Calculated properties

| formula | space group | method | result |
|---|---|---|---|
| Ni2Pt9Ag | P4/mmm | r²SCAN + spin-orbit coupling | orbital moments (spins along c, Ni) 0.024 μB; orbital moments (spins along a, Ni) 0.019 μB |
| BaZn | P63/mmc | r²SCAN+rVV10 | plasma frequency 2.46 eV; rms Fermi velocity 4.62 ×10⁵ m/s; resistivity times mean free path 40.8 ×10⁻¹⁶ Ω m²; lowest plasma frequency 2.39 eV; highest plasma frequency 2.49 eV; resistivity times mean free path along best axis 40.4 ×10⁻¹⁶ Ω m² |
| trigonal GaInIrO₆ | P3̄1c, no. 163 | r²SCAN + spin-orbit coupling | orbital moments (spins along [0.35 0 1], Ir) -0.017 μB; orbital moments (spins along [0.35 0 1], O) 0.009 μB; orbital moments (spins along [120], Ir) -0.003 μB |
| tetragonal Al₂CrFeIr₂Ti₂ | P4̄m2, no. 115 | r2SCAN meta-GGA | field gradient's asymmetry (Cr) 0.28 |